Computed values

| Compound | Symmetry | Theory | Theoretical band gap [eV] |
|---|---|---|---|
| inverse spinel dizinc stannate | Imma | rev-vdW-DF2 | 0.65 |